DFT results

Within Boltzmann equation in r2SCAN, Li5AlO4 (space group Pmmn) is found to have a share of the lattice thermal conductivity that is tunnelling between modes at 300 K by the Boltzmann equation in r2SCAN of 7.74 %, a ratio of the best direction's lattice thermal conductivity to the worst's at 300 K by the Boltzmann equation in r2SCAN of 1.35, a lattice thermal conductivity in its worst direction at 300 K by the Boltzmann equation in r2SCAN of 7.70 W/(m K), a mean width of the phonons, as a share of their frequency, at 300 K by the Boltzmann equation in r2SCAN of 2.32 % and a mean lattice thermal conductivity in r2SCAN at 300 K of 9.07 W/(m K).
Within Boltzmann equation in r2SCAN+rVV10, SnCd2GeP4 (space group I-4) is found to have a share of the lattice thermal conductivity that is tunnelling between modes at 300 K by the Boltzmann equation in r2SCAN of 0.41 %, a ratio of the best direction's lattice thermal conductivity to the worst's at 300 K by the Boltzmann equation in r2SCAN of 1.11, a lattice thermal conductivity in its worst direction at 300 K by the Boltzmann equation in r2SCAN of 12.38 W/(m K), a mean width of the phonons, as a share of their frequency, at 300 K by the Boltzmann equation in r2SCAN of 0.57 % and a mean lattice thermal conductivity at 300 K by the Boltzmann equation in r2SCAN of 13.29 W/(m K).